Simulation summary

Compound & Symmetry & System & Theory & Remark & Result \\
\hline
excess Sn atom in non-crystalline HfO$_{2}$ & - & mean over cells' lowest sites & PBEsol on r2SCAN geometries & not checked against measurements; a learned potential made the glass & transition level above valence band (+4/+2) 1.21 eV; transition level above valence band (+2/0) 2.75 eV \\
HfZrO4 & Pc & W on Hf's site next to Y on Zr's site, an ordered alloy, in its lowest form at each charge & r2SCAN meta-GGA & not checked against measurements & transition level above valence band (0/-1) 3.02 eV; pressure coefficient of the transition level's height above the valence band (0/-1) 11 meV/GPa; pressure coefficient of the transition level's depth below the conduction band (0/-1) 2 meV/GPa \\
baddeleyite-type HfO$_{2}$ & - & S–La defect pair (S$_\text{O}$–La$_\text{Hf}$), in its lowest form at each charge & DD-r2SCAN & not checked against measurements & transition level above valence band (+1/-1) 2.69 eV; pressure coefficient of the transition level's height above the valence band (+1/-1) -8 meV/GPa; pressure coefficient of the transition level's depth below the conduction band (+1/-1) 16 meV/GPa \\
neighbouring Cd_B + V_N pair in unsupported monolayer h-BN & - & - & dielectric-dependent range-separated hybrid r2SCAN & the electrons may not be bound; such values missed their lab check & transition level above valence band (-1/-2) 7.93 eV; transition level relative to the vacuum level (-1/-2) 0.09 eV \\
excess Ni atom in non-crystalline LaAlO$_{3}$ & - & mean over cells' lowest sites & DD-PBE0 on r2SCAN geometries & not checked against measurements; a learned potential made the glass; charge or spin leaves the guest in some cells & transition level above valence band (0/-1) 5.15 eV \\
bixbyite Y$_{2}$O$_{3}$ & - & Co on the Y site, on the Y site with 6 O neighbours at a mean 2.28 Å, net spin 3 μB at charge -1 and 2 μB at charge -2, in a metastable form at charge -1 & HISS & this method missed its lab check & transition level above valence band (-1/-2) 5.71 eV; transition level below conduction band (-1/-2) 0.71 eV \\
zircon (ZrSiO$_{4}$) & - & Pd interstitial & HSE06 hybrid DFT & a lower state may be missing; less sure for a partly filled d or f shell; the host's gap may be too narrow; this method missed its lab check & transition level above valence band (+1/0) 3.50 eV; transition level below conduction band (+1/0) 2.95 eV; transition level above valence band (0/-2) 5.46 eV; transition level below conduction band (0/-2) 1.00 eV \\
sapphire (Al$_{2}$O$_{3}$) & - & vanadium on the Al site, net spin 0 μB at charge +2 and 1 μB at charge +1 & DD-r2SCAN & - & transition level above valence band (+2/+1) 1.86 eV; transition level below conduction band (+2/+1) 8.28 eV \\
MgAl2O4 spinel & Fd-3m & interstitial Co & DD-RSH-CAM & a lower state may be missing; less sure for a partly filled d or f shell; the host's gap may be too wide; this method missed its lab check & transition level above valence band (+3/+2) 1.99 eV; transition level below conduction band (+3/+2) 7.25 eV; transition level above valence band (+2/+1) 6.36 eV; transition level below conduction band (+2/+1) 2.88 eV \\
Zr_Mo + H adatom pair in a suspended 2H-MoSe$_{2}$ monolayer & - & - & r2SCAN+rVV10+SOC & depends on the cell's size; the same atoms are lower as another defect; such values missed their lab check & transition level above valence band (+1/0) -0.28 eV; transition level below conduction band (+1/0) 1.74 eV; transition level relative to the vacuum level (+1/0) -5.76 eV \\
monoclinic yttrium aluminum nitride (YAl$_{3}$N$_{4}$) & Cm, monoclinic & Re on the Al site, an ordered alloy, on the 2a site with 4 N neighbours at a mean 1.96 Å & HSE06 hybrid DFT & spin-orbit coupling matters here, and is left out; less sure for a partly filled d or f shell; a charge may not be stable; the host's gap may be too narrow & transition level above valence band (+2/+1) 2.23 eV; transition level below conduction band (+2/+1) 1.50 eV; transition level above valence band (+1/0) 2.40 eV; transition level below conduction band (+1/0) 1.33 eV; transition level above valence band (-1/-2) 3.56 eV; transition level below conduction band (-1/-2) 0.17 eV \\
substitutional CO on the S site in freestanding single-layer 1T-HfS$_{2}$ & - & - & dielectric-dependent range-separated hybrid r2SCAN & one charge is never the lowest in HSE06 (negative U); such values missed their lab check & transition level above valence band (+2/+1) 1.69 eV; transition level below conduction band (+2/+1) 1.36 eV; transition level relative to the vacuum level (+2/+1) -5.80 eV \\
hexagonal La$_{2}$O$_{3}$ & P$\bar{3}$m1, trigonal & N–Al defect pair (N$_\text{O}$–Al$_\text{La}$), in its lowest form at each charge & r2SCAN meta-GGA & not checked against measurements & transition level above valence band (+2/-1) 1.51 eV; pressure coefficient of the transition level's height above the valence band (+2/-1) -5 meV/GPa; pressure coefficient of the transition level's depth below the conduction band (+2/-1) 7 meV/GPa \\
4H-SiC & - & C–P defect pair (C$_\text{i}$–P$_\text{Si}$), in its lowest form at each charge & HSE06 hybrid DFT & not checked against measurements & transition level above valence band (0/-1) 2.01 eV; pressure coefficient of the transition level's height above the valence band (0/-1) 3 meV/GPa; pressure coefficient of the transition level's depth below the conduction band (0/-1) -1 meV/GPa \\
rock-salt PbSe & Fm$\bar{3}$m, cubic & C interstitial & r2SCAN+rVV10 with HSE06 band edges & a lower state may be missing; spin-orbit coupling matters here, and is left out; a charge may not be stable; this method missed its lab check & transition level above valence band (+4/+2) 0.03 eV; transition level below conduction band (+4/+2) 0.69 eV; transition level above valence band (+2/+1) 0.04 eV; transition level below conduction band (+2/+1) 0.68 eV; transition level above valence band (+1/0) 0.08 eV; transition level below conduction band (+1/0) 0.64 eV \\
cubic Sc$_{2}$O$_{3}$ & Ia$\bar{3}$, cubic & Ta on the Sc site, on the 24d site with 6 O neighbours at a mean 2.12 Å & DD-RSH-CAM & spin-orbit coupling matters here, and is left out; less sure for a partly filled d or f shell; the host's gap may be too wide & transition level above valence band (-1/-2) 6.58 eV; transition level below conduction band (-1/-2) 0.70 eV; transition level above valence band (-2/-3) 6.97 eV; transition level below conduction band (-2/-3) 0.31 eV \\
Si & - & O–S defect pair (O$_\text{i}$–S$_\text{Si}$), net spin 0 μB at charge +2 and 1 μB at charge +1 & HSE06 hybrid DFT & - & transition level above valence band (+2/+1) 0.48 eV; transition level below conduction band (+2/+1) 0.66 eV \\
zinc-blende BP & - & Mn interstitial & DD-RSH-CAM & a lower state may be missing; less sure for a partly filled d or f shell; this method missed its lab check & transition level above valence band (+2/+1) 0.69 eV; transition level below conduction band (+2/+1) 1.26 eV; transition level above valence band (+1/0) 1.34 eV; transition level below conduction band (+1/0) 0.61 eV \\
ZnTe & F-43m & B on Te's site & r2SCAN+rVV10 with HSE06 band edges & spin-orbit coupling matters here, and is left out & transition level above valence band (0/-1) 0.60 eV; transition level below conduction band (0/-1) 1.73 eV \\
substitutional carbon on the sulfur sublattice of a suspended 2H-MoS$_{2}$ monolayer at 2% compressive biaxial strain & - & - & r2SCAN+rVV10 & such values missed their lab check & transition level above valence band (0/-1) 1.20 eV; transition level below conduction band (0/-1) 0.82 eV; transition level relative to the vacuum level (0/-1) -4.90 eV; transition level above valence band (-1/-2) 2.58 eV; transition level below conduction band (-1/-2) -0.55 eV; transition level relative to the vacuum level (-1/-2) -3.52 eV \\
substitutional CH on the Se site in freestanding single-layer 1T-ZrSe$_{2}$ & - & - & r2SCAN+rVV10+SOC & a shallow level, mostly set by the cell's size; depends on the cell's size; one charge is never the lowest in HSE06 (negative U); such values missed their lab check & transition level above valence band (0/-1) 0.14 eV; transition level below conduction band (0/-1) 0.54 eV; transition level relative to the vacuum level (0/-1) -5.69 eV \\
Al7BN8 & Cm & interstitial Ni, an ordered alloy & DD-RSH-CAM & a lower state may be missing; less sure for a partly filled d or f shell; this method missed its lab check & transition level above valence band (+2/+1) 1.93 eV; transition level below conduction band (+2/+1) 3.96 eV; transition level above valence band (+1/0) 3.83 eV; transition level below conduction band (+1/0) 2.07 eV \\
cubic ZnS & - & H–Al defect pair (H$_\text{i}$–Al$_\text{Zn}$), in its lowest form at each charge & DD-r2SCAN & the pair may not be bound; not checked against measurements & transition level above valence band (+2/0) 1.59 eV; pressure coefficient of the transition level's height above the valence band (+2/0) -53 meV/GPa; pressure coefficient of the transition level's depth below the conduction band (+2/0) 115 meV/GPa \\
cubic magnesium cadmium telluride (Mg$_{3}$CdTe$_{4}$) & P$\bar{4}$3m, cubic & Si on the Mg site, an ordered alloy & G₀W₀@r2SCAN + r2SCAN+rVV10 relaxation energies & spin-orbit coupling matters here, and is left out; a charge may not be stable; the host's gap may be too narrow; not converged with the cell's size; not checked against measurements & transition level above valence band (0/-1) 3.21 eV \\
B-Nb$_{2}$O$_{5}$ & C2/c, monoclinic & As on the Nb site & DD-RSH-CAM & the carriers may be the host's own; a charge may not be stable & transition level above valence band (+2/0) 2.09 eV; transition level below conduction band (+2/0) 2.73 eV \\
gallium arsenide (GaAs) & - & Be–As defect pair (Be$_\text{Ga}$–As$_\text{Ga}$), in its lowest form at each charge & r2SCAN meta-GGA & - & transition level above valence band (+1/0) 0.42 eV; pressure coefficient of the transition level's height above the valence band (+1/0) 14 meV/GPa; pressure coefficient of the transition level's depth below the conduction band (+1/0) 97 meV/GPa \\
triclinic Ge$_{4}$Se$_{3}$S & P$\bar{1}$, triclinic & P on the Ge site, an ordered alloy, on the 2i site with 1 S + 2 Se neighbours at a mean 2.53 Å & r2SCAN+rVV10 with HSE06 band edges & this method missed its lab check & transition level above valence band (+1/-1) 0.85 eV; transition level below conduction band (+1/-1) 0.60 eV \\
orthorhombic magnesium zinc oxide (MgZnO$_{2}$) & Pmc2$_{1}$, orthorhombic & Gd on the Mg site, an ordered alloy & r2SCAN with HSE06 band edges + a hydrogenic model with r2SCAN's band mass & the host's gap may be too narrow; this method missed its lab check; 4f levels left out & transition level above valence band (+1/0) 3.78 eV; transition level below conduction band (+1/0) 0.08 eV \\
orthorhombic Ta$_{3}$N$_{5}$ & - & Co on the Ta site, on the 4c site with 6 N neighbours at a mean 2.08 Å & DD-RSH-CAM & less sure for a partly filled d or f shell; this method missed its lab check & transition level above valence band (+4/+3) 0.70 eV; transition level below conduction band (+4/+3) 1.61 eV; transition level above valence band (+3/+2) 0.95 eV; transition level below conduction band (+3/+2) 1.36 eV \\
galena (PbS) & - & W on the Pb site & G₀W₀@r2SCAN + r2SCAN+rVV10 relaxation energies & spin-orbit coupling matters here, and is left out; less sure for a partly filled d or f shell; a charge may not be stable; not converged with the cell's size; not checked against measurements & transition level above valence band (+4/+3) 0.60 eV \\
anatase TiO$_{2}$ & I4$_{1}$/amd, tetragonal & Al on the Ti site, net spin 1 μB at charge 0 and 0 μB at charge -1 & r2SCAN meta-GGA & the same atoms are lower as another defect; the host itself traps this carrier about as well; this method missed its lab check & transition level above valence band (0/-1) 0.11 eV; transition level below conduction band (0/-1) 2.42 eV \\
β-Ga$_{2}$O$_{3}$ & C2/m, monoclinic & Fe–F defect pair (Fe$_\text{Ga}$–F$_\text{O}$), in its lowest form at each charge & DD-r2SCAN & not checked against measurements & transition level above valence band (+1/0) 3.87 eV; pressure coefficient of the transition level's height above the valence band (+1/0) 15 meV/GPa; pressure coefficient of the transition level's depth below the conduction band (+1/0) 30 meV/GPa \\